Computed values

compound  space group  case  theory  remark  substitution energy [eV]
tetragonal Ba$_2$Se$_3$  I4$_1$md  substitutional Cl impurity at the Se site (Cl$_{Se}$) (5-fold site), 1/18 substitution  DFT (PBEsol)  doubtful: it relaxed to a cell whose proportions differ from the given one's by over 8%  -1.47
tetragonal AgIn$_3$P$_2$Se$_2$  P-4m2  substitutional Pb impurity at the In site (Pb$_{In}$) (next to 4 P), 1/12 substitution  optB88-vdW  doubtful: it includes the strain energy of another functional's geometry  1.31
tetragonal In$_2$Ni$_3$PdZr$_2$  P-4m2  substitutional Hf impurity at the Zr site (Hf$_{Zr}$), 1/8 substitution  N12  doubtful: it includes the strain energy of another functional's geometry  0.05
alpha-lead dioxide  Pbcn  substitutional Sb impurity at the Pb site (Sb$_{Pb}$), 1/8 substitution  HSE06 hybrid DFT  doubtful: it includes the strain energy of another functional's geometry  -2.73
alpha-PbO2-type tin dioxide  Pbcn  substitutional Ag impurity at the Sn site (Ag$_{Sn}$), 1/8 substitution  DFT (PBEsol)  doubtful: the cell isn't fully relaxed  6.72
monoclinic AsCdGeP  Cc  substitutional Se impurity at the P site (Se$_{P}$), 1/8 substitution  r2SCAN+D3(BJ)-ATM  -  0.36
Cr3Si-type NiV$_3$  -  substitutional Sb impurity at the Ni site (Sb$_{Ni}$), 1/8 substitution  mBEEF  doubtful: it includes the strain energy of another functional's geometry  0.39
rhombohedral B$_2$Ga$_2$O$_7$Sr  R32  substitutional Ge impurity at the B site (Ge$_{B}$), 1/8 substitution  r2SCAN meta-GGA  -  3.81